{"formula": "alpha-cristobalite SiO₂ (101) surface, single silanol coverage 4.9 /nm²", "case": "reaction O-Hf(NEtMe)3* + O → O-HfO(NEtMe)2* + NEtMe (ligand's substitution by a radical; following O-H* + Hf(NEtMe)4 → O-Hf(NEtMe)3* + HNEtMe; the grafted Hf is bonded to one O and one OH of the surface), 1.63 nm² cell", "xc": "RPBE//r2SCAN+rVV10", "remark": "not checked against measurements", "reaction energy (from the separated reactants to the separated products) [eV]": -3.55, "reaction energy (from the separated reactants to the separated products, at the best site found) [eV]": -3.45}
{"formula": "dissociation of adsorbed CoH(PF₃) into adsorbed Co(PF₃) and H on the Co/Si-terminated CoSi(100) surface", "xc": "rev-vdW-DF2", "remark": "this method puts whole depositions too far uphill", "reaction energy (each species adsorbed separately) [eV]": 0.43}
{"formula": "amorphous Si3N4 with 4.3 NH2 and 4.3 NH per nm²", "case": "reaction N-H* + HfCl4 → N-HfCl3* + HCl at a full inhibitor layer of butyltrihydroxysilane (bound by Si(nBu)(OH)3 + NH2* → SiC4H11O3* + NH3; 3.4 per nm²), 1.16 nm² cell", "xc": "optB88-vdW//r2SCAN+rVV10", "remark": "not checked against measurements; its edge-sharing tetrahedra may be unusually reactive; one patch of a glass that a learned potential made; the slab has a lower form", "reaction energy (from the separated reactants to the adsorbed products) [eV]": 0.99}
{"formula": "the reaction Al(CH3CH(CH2)CH3)2(CH3)* → Al(CH3CH(CH2)CH3)(CH3)* + CH3CH(CH2)CH3* on Al-terminated Al3Ta(110)", "xc": "RPBE//rev-vdW-DF2", "remark": "this method puts whole depositions too far uphill; a bond is so stretched that an adsorbate may be little more than its pieces", "reaction energy (each species adsorbed separately) [eV]": -0.13}
{"formula": "clean Co(0001)", "case": "reaction MoO2Cl2 → MoO2Cl* + Cl*, 0.84 nm² cell", "xc": "RPBE//r2SCAN+rVV10", "remark": "not checked against measurements", "reaction energy (from the separated reactants to the adsorbed products, with the surface annealed) [eV]": -0.98}
{"formula": "Al(CH₃CH(CH₃)O)Cl(ad) → AlCl(ad) + CH₃CH(CH₃)O(ad) (γ-TiAl(110) slab, Al termination)", "xc": "r2SCAN+rVV10//rev-vdW-DF2", "remark": "this method puts whole depositions too far uphill; the slab's lower magnetic state isn't used", "reaction energy (each species adsorbed separately) [eV]": 0.42}
{"formula": "reaction Ru(cymene)(chd)* + O* → Ru(chd)* + cyclo[C(CH(CH3)2)CH(O)CHC(CH3)CHCH]* on Ru(0001)", "case": "chd: 1,3-cyclohexadiene, cymene: p-cymene", "xc": "RPBE//rev-vdW-DF2", "remark": "this method puts whole depositions too far uphill", "reaction energy (each species adsorbed separately) [eV]": -0.86}
{"formula": "the reaction CH4* → CH3* + H* on Mo(321)", "xc": "rev-vdW-DF2", "remark": "not checked against measurements", "reaction energy (each species adsorbed separately) [eV]": -0.89}
{"formula": "reaction Ir(EtCp)(chd)* + O* → Ir(cyclo[CH2CHCHCHCHCH])(EtCp)* + OH* on Ir(111)", "case": "chd: 1,3-cyclohexadiene", "xc": "optB88-vdW//rev-vdW-DF2", "remark": "this method puts whole depositions too far uphill", "reaction energy (each species adsorbed separately) [eV]": -2.26}
{"formula": "amorphous Si₃₆F₈O₆₈ representing fluorosilicate glass (SiOF) with 7 at.% F", "case": "reaction Si-O + HCl → Si-Cl + H-O of one molecule with one Si-O bond, at one 1.62 Å bond picked for a low transition state, with the attacked Si bonded to 4 O, and the leaving O to 2 Si at an angle of 131° to the bond", "xc": "rev-vdW-DF2 on r2SCAN+rVV10 geometries", "remark": "the same calculation in r2SCAN+rVV10 missed its lab check on reaction energies; the glass is a bond-switching model", "reaction energy (from the free gas and the empty glass, negative if favourable) [eV]": 0.74}
{"formula": "amorphous HfO2 with 6.7 OH per nm²", "case": "reaction MoCl5 → MoCl4* + Cl* at a full inhibitor layer of 3-hexyne (bound by hexyne + H* → C6H11*; 2.5 per nm²), 1.19 nm² cell", "xc": "r2SCAN+rVV10", "remark": "not checked against measurements; in the adsorbed product the ligand only bridges to the surface; includes a rearrangement of the surface; one patch of a glass that a learned potential made", "reaction energy (from the separated reactants to the adsorbed products) [eV]": -1.94}
{"formula": "dissociation of adsorbed CH₃CH into adsorbed CH₃C and H on the Al/Ni-terminated NiAl(110) surface", "xc": "RPBE//rev-vdW-DF2", "remark": "not checked against measurements", "reaction energy (each species adsorbed separately) [eV]": -0.32}
{"formula": "the reaction SiCl4* → SiCl3* + Cl* on Si-terminated C54-TiSi2(111)", "xc": "optB88-vdW//rev-vdW-DF2", "remark": "not checked against measurements", "reaction energy (each species adsorbed separately) [eV]": -0.65}
{"formula": "*SiHCH₃ → *CH₃ + *SiH on the Si-terminated (111) facet of NiSi₂", "xc": "RPBE//rev-vdW-DF2", "remark": "not checked against measurements", "reaction energy (each species adsorbed separately) [eV]": -0.20}
{"formula": "surface reaction HF(ads) → F(ads) + H(ads) on Al/Ir-terminated IrAl(110)", "xc": "optB88-vdW//rev-vdW-DF2", "remark": "not checked against measurements", "reaction energy (each species adsorbed separately) [eV]": -1.08}
{"formula": "Al(CH₃)₂ClI* + TiI₃* -> Ti(CH₃)I₃* + Al(CH₃)ClI* on Al-terminated Al₃Ti (110)", "xc": "RPBE//rev-vdW-DF2", "remark": "this method puts whole depositions too far uphill", "reaction energy (each species adsorbed separately) [eV]": -0.07}
{"formula": "scission of surface-bound Si(CH₃)₂ into surface-bound SiCH₃ and CH₃ on W(110)", "xc": "RPBE//rev-vdW-DF2", "remark": "not checked against measurements", "reaction energy (each species adsorbed separately) [eV]": -0.95}
{"formula": "amorphous MoO₃ with 4.1 OH/nm² (model of the native oxide on Mo)", "case": "reaction O-H* + Hf(NO3)4 → O-Hf(NO3)3* + HNO3, 1.46 nm² cell", "xc": "rev-vdW-DF2//r2SCAN+rVV10", "remark": "not checked against measurements; one patch of a glass that a learned potential made", "reaction energy (from the separated reactants to the adsorbed products) [eV]": -0.56}
{"formula": "surface step Ti(CH₃)(NH)Cl₃* + H* → Ti(NH)Cl₃* + CH₄* on the N/Ti-terminated (100) face of TiN", "xc": "rev-vdW-DF2", "remark": "this method puts whole depositions too far uphill", "reaction energy (each species adsorbed separately) [eV]": -1.56}
{"formula": "SiBrCH₃* → SiCH₃* + Br* on the Si-terminated (101̄1) surface of hexagonal MoSi₂", "xc": "r2SCAN+rVV10//rev-vdW-DF2", "remark": "not checked against measurements; the surface itself rearranges", "reaction energy (each species adsorbed separately) [eV]": -0.67}
{"formula": "otherwise clean Si(001)-2×1, strained by +1.5% in its plane", "case": "reaction GeH3* → GeH2* + H* (decomposition of an adsorbed fragment; the group's H moves to a surface Si atom that is three or more bonds from its site, and its Ge atom bonds to a surface Si atom that is two bonds from its site) at the two atoms of one dimer (Si-GeH3 and Si-H), 2.44 nm² cell", "xc": "RPBE//r2SCAN+rVV10", "remark": "not checked against measurements", "reaction energy [eV]": -0.84}
{"formula": "otherwise clean silicon (001)-2×1 surface with one phosphorus atom just beneath the site", "case": "reaction SiH2Cl* → SiH2* + Cl* (decomposition of an adsorbed fragment; the group's Cl moves to a surface Si atom that is three or more bonds from its site, and its Si atom bonds to a surface Si atom that is two bonds from its site) at the two atoms of one dimer (Si-SiH2Cl and Si-Cl), 2.36 nm² cell", "xc": "rev-vdW-DF2//r2SCAN+rVV10", "remark": "not checked against measurements; its electronic state is in doubt", "reaction energy (to the product, at the best site found) [eV]": -1.02}
{"formula": "decomposition of surface-bound RuO₂ to RuO* and O* on Ru/Si-terminated CsCl-type RuSi (110)", "xc": "r2SCAN+rVV10//rev-vdW-DF2", "remark": "this method puts whole depositions too far uphill; the surface itself rearranges", "reaction energy (each species adsorbed separately) [eV]": 0.38}
{"formula": "fluorine-passivated β-Ga₂O₃(010) with 11.6 fluorine atoms per nm²", "case": "ligand transfer F* + CCl4 → Cl* + CFCl3, which hands Cl to a top Ga atom (originally bonded to 3 F and 2 O), 1.37 nm² cell", "xc": "rev-vdW-DF2//r2SCAN+rVV10", "remark": "not checked against measurements; the ligand ends on another atom; the surface is metastable, as it has a lower form", "reaction energy (from the separated reactants to the separated products) [eV]": -0.50}
{"formula": "reaction MeCpH* → (MeCp)* + H* on Rh(111)", "case": "MeCpH: 1-methylcyclopentadiene", "xc": "RPBE//rev-vdW-DF2", "remark": "not checked against measurements", "reaction energy (each species adsorbed separately) [eV]": -0.51}
{"formula": "the reaction cyclo[CH(SiI)CHCHCHCH]* → cyclo[CH(Si)CHCHCHCH]* + I* on Si-terminated PtSi(011) (axes b < a < c)", "xc": "r2SCAN+rVV10//rev-vdW-DF2", "remark": "not checked against measurements", "reaction energy (each species adsorbed separately) [eV]": -0.25}
{"formula": "CHCHC(CHC)CHCH* + O* -> CHCHC(CHC)CHC* + OH* on Ni (111)", "xc": "optB88-vdW//rev-vdW-DF2", "remark": "not checked against measurements", "reaction energy (each species adsorbed separately) [eV]": 0.18}
{"formula": "otherwise clean silicon (001)-2×1 surface with one carbon atom just beneath the site", "case": "reaction H* + H* → H2(g) (recombinative desorption) at the two atoms of one dimer (Si-H and Si-H), 2.36 nm² cell", "xc": "RPBE//r2SCAN+rVV10", "remark": "not checked against measurements", "reaction energy (to the separated products) [eV]": 1.86, "reaction energy (to the adsorbed products, before desorption) [eV]": 1.89, "desorption energy of the gaseous product [eV]": -0.03}
{"formula": "dissociation of adsorbed CH₃N(CH₃)CH₂CH₂NCH₃ into adsorbed CH₃N(CH₃)CH₂CH₂NCH₂ and H on the Ni/Si-terminated NiSi(111) surface", "xc": "rev-vdW-DF2", "remark": "not checked against measurements", "reaction energy (each species adsorbed separately) [eV]": -0.25}
{"formula": "the reaction MoI4* + SiI3* → MoI3* + SiI4* on Si-terminated Mo5Si3(110)", "xc": "rev-vdW-DF2", "remark": "this method puts whole depositions too far uphill", "reaction energy (each species adsorbed separately) [eV]": -2.11}
{"formula": "otherwise H-covered GaN(0001), with one Al atom in the nearest like top site that isn't bonded to the site", "case": "reaction CH3* + H* → CH4(g) (recombinative desorption) at two neighbouring top atoms (Ga-CH3 and Ga-H), H on three top atoms in four, 1.05 nm² cell", "xc": "RPBE//r2SCAN+rVV10", "remark": "not checked against measurements", "reaction energy (to the separated products) [eV]": 1.44, "reaction energy (to the adsorbed products, before desorption) [eV]": 1.66, "desorption energy of the gaseous product [eV]": -0.22}